{"compound": "bare Cu(111)", "system": "reaction [C4H10N]* + Ru(EtCp)2 → EtCp* + [C4H10N]Ru(EtCp) (Ru(EtCp)2 = bis(ethylcyclopentadienyl)ruthenium) at a full inhibitor layer of butylamine (bound by BuNH2 → C4H10N* + ½ H2; 6.1 per nm²), 1.48 nm² cell, gas at 10 Pa", "method": "transition-state theory on rev-vdW-DF2//r²SCAN+rVV10", "remark": "not checked against measurements; a surface atom is drawn up, over an unknown barrier; an inhibitor lifts off the surface, over an unknown barrier; from a constrained structure, not a true saddle; with estimated vibrations", "log k (base 10, k in s⁻¹) for the surface reaction from the adsorbed state at 250 °C": -38.8}
{"compound": "Ga replacing one Si atom at a depth of 3.5 Å in Ni-terminated δ-Ni2Si(100)", "system": "indexed with b < a < c", "method": "rev-vdW-DF2", "remark": "this method missed its lab check on pure metals; the clean slab may be magnetic", "E_form(Ga_Si) with respect to GaH3(g) − 3/2 H2(g) and solid Si [eV]": -0.91}
{"compound": "Ca1 Cu2 Ge2", "space_group": "I4/mmm", "system": "cell and coordinates from the r²SCAN meta-GGA", "method": "LAK + Boltzmann transport with a constant mean free path", "remark": "not checked against measurements", "transverse orbital magnetoresistance Δρ/ρ at Bλ = 100 T nm (averaged over three axes) [%]": 0.57, "transverse orbital magnetoresistance Δρ/ρ at Bλ = 1000 T nm (averaged over three axes) [%]": 21, "longitudinal orbital MR ratio [ρ(B) − ρ(0)]/ρ(0) at Bℓ = 100 T nm, three-axis mean [%]": 0.20, "longitudinal orbital MR ratio [ρ(B) − ρ(0)]/ρ(0) at Bℓ = 1000 T nm, three-axis mean [%]": 8.3}
{"compound": "reactant complex of the gas-phase abstraction Pt(CH3)3Cp + OH → Pt(CH2)(CH3)2Cp + H2O", "system": "spin multiplicity 2", "method": "PBE0-D3(BJ)//ωB97X-D3(BJ)", "remark": "not checked against measurements", "H_rel (298 K, separated reactants as zero) [kJ/mol]": -16.1}
{"compound": "W (tungsten)", "space_group": "Im-3m", "system": "Cl_i at the pure edge dislocation, b = (1/2)⟨111⟩,, Burgers vector b = 1/2⟨111⟩, ξ = ⟨112⟩, glide on (110), linear defect density of 1 per 7.7 Å", "method": "DFT (PBEsol)", "shortest interatomic distance to Cl in the bulk crystal [Å]": 2.15, "Löwdin partial charge of Cl in bulk material [e]": 0.61}
{"compound": "4-layer WS2 with AbA CaC AcA CbC stacking", "system": "site order: bottom to top, uppercase = anion", "method": "optB86b-vdW", "remark": "not checked against measurements", "out-of-plane distance between the interfacial atomic planes of layers 1 and 2 from the bottom [Å]": 3.067, "out-of-plane distance between the interfacial atomic planes of layers 2 and 3 from the bottom [Å]": 3.073, "out-of-plane distance between the interfacial atomic planes of layers 3 and 4 from the bottom [Å]": 3.067}
{"compound": "clean (100) surface of TiN", "system": "surface Ti atom (bonded to 5 N, and to O of the adsorbate; 0.3 Å above the adsorbate-free surface's top heavy atom; one of 3 alike) beside the adsorbed product of the step RuO4 → RuO3* + O*, θ = 0.86 nm⁻²", "method": "r²SCAN ΔSCF on r²SCAN+rVV10 geometries", "remark": "its lab check passed, but had no case like this; may be in another magnetic state; the product may have lower forms; may include a change of magnetic state", "Ti 2p3/2 CLS relative to the substrate component [eV]": 0.18, "final-state term of ΔEB(Ti 2p3/2) relative to the substrate peak [eV]": -0.05}
{"compound": "RhH(PF3)2* -> Rh(PF3)2* + H* on RhSi(011) with the MnP structure, Si-terminated, in the b < a < c setting", "method": "harmonic transition-state theory on optB88-vdW//rev-vdW-DF2", "remark": "the same calculation in rev-vdW-DF2 missed its lab check on barriers", "log10 of the forward rate constant in s⁻¹ at 200 °C": 9.2, "log10 of the forward rate constant in s⁻¹ at 300 °C": 10.0, "log10 of the forward rate constant in s⁻¹ at 400 °C": 10.5, "log10 kb (s⁻¹ per site, unit coverages) at 300 °C": 8.7}
{"compound": "non-crystalline InGaZnO4 with 6.9 surface OH per nm²", "system": "reaction O-In(NMe2)2* + H2O → O-In(NMe2)(OH)* + HNMe2 (co-reactant's ligand exchange; following O-H* + In(NMe2)3 → O-In(NMe2)2* + HNMe2; the grafted In is bonded to one O and one OH of the surface), surface cell area 1.16 nm²", "method": "rev-vdW-DF2//r²SCAN+rVV10", "remark": "r2SCAN+rVV10 missed its lab check on barriers; a barrierless path may exist; one patch of a glass that a learned potential made", "activation energy with respect to the adsorbed reactant [eV]": 0.35, "transition-state energy relative to the separated reactants [eV]": -0.29, "activation energy of the reverse reaction starting from the adsorbed products [eV]": 0.99, "energetic span δE, max(Ej − Ei) with state j after state i, desorption included [eV]": 1.31}
{"compound": "substrate-free Hf0.5Zr0.5O2 film with a thickness of 8 cation layers, cut parallel to the (101) plane of the polar Pca21 crystal", "system": "polar direction c, Hf/Zr/Hf/Zr plane sequence, per 37 Å² cell the positive face gains 1 Cl⁻ and the negative face an equal number of H⁺", "method": "r²SCAN+rVV10", "remark": "not checked against measurements; sensitive to the arrangement of H", "difference in vacuum energy level, positively poled face minus negatively poled face [eV]": 1.34, "ionization energy shift with respect to the bare film (referenced to the bulk band edge, average of both faces) [eV]": 0.11}
{"compound": "amorphous Al2O3 with 7.2 OH per nm²", "system": "reaction O-H* + MoO2Cl2 → O-MoO2Cl* + HCl at a full inhibitor layer of dichlorodimethylsilane (bound by SiMe2Cl2 + H* → SiC2H6Cl* + HCl; 3.6 per nm²), 1.11 nm² cell, gas at 10 Pa", "method": "transition-state theory on HSE06-D3(BJ)//r²SCAN+rVV10", "remark": "not checked against measurements; one patch of a glass that a learned potential made; the slab has a lower form; with estimated vibrations", "log k (base 10, k in s⁻¹) for the surface reaction from the adsorbed state at 400 °C": -6.5}
{"compound": "clean NiSi(010) (Pnma setting, b the shortest axis)", "system": "surface Ni atom (bonded to 4 Si, and to Cl of the adsorbate; 0.2 Å above the adsorbate-free surface's top heavy atom) beside reacted SiHCl3 (split into Cl2HSi (on Ni and Si) and Cl (on Si)), θ = 0.89 nm⁻²", "method": "PBEsol ΔSCF on r²SCAN+rVV10 geometries", "remark": "its lab check passed, but had no case like this; the thin slab distorts; the surface is metastable, as it has a lower form; its calibration, in a metal, may not carry over; other products may be lower", "Ni 2p3/2 core-level binding energy (CLBE, Fermi-level reference, aligned to one measured peak) [eV]": 852.79}
{"compound": "gas-phase dissociative electron attachment e⁻ + Rh(thd)(CO) → Rh(CO) + thd⁻", "system": "thd: 2,2,6,6-tetramethyl-3,5-heptanedionato", "method": "B2GP-PLYP-D3(BJ)//ωB97X-D3(BJ)", "remark": "not checked against measurements", "thermochemical threshold at 0 K [eV]": 0.72}
{"compound": "reaction Rh(acac)3(g) + 3/2 Si2H6(g) → Rh(s) + 3 SiH3OC(CH3)(CHC(CH3)(O))(g)", "system": "acac: acetylacetonate", "method": "RPBE//rev-vdW-DF2", "remark": "this method missed its lab check, putting depositions too far uphill", "electronic energy of reaction [eV]": -1.21, "Gibbs free energy of reaction at 200 °C and 1 bar partial pressure of each gas [eV]": -1.77, "Gibbs free energy of reaction at 300 °C and 1 bar partial pressure of each gas [eV]": -1.89, "Gibbs free energy of reaction at 400 °C and 1 bar partial pressure of each gas [eV]": -2.00}
{"compound": "Mo(CO)2(NO)/Mo(110)", "method": "optB88-vdW//rev-vdW-DF2", "remark": "the same calculation in rev-vdW-DF2 missed its lab check; some starts fell apart, so it may be short-lived", "reaction energy of formation from solid molybdenum and the gases CH4, H2O, NH3 and H2 [eV]": 2.14}
{"compound": "rutile polymorph of TiO2", "system": "(111) epi layer, fully strained to RuO2, sp. gr. C2/m", "method": "HSE06 on r²SCAN+rVV10 geometries", "remark": "not checked against measurements", "calculated band gap Eg [eV]": 3.5}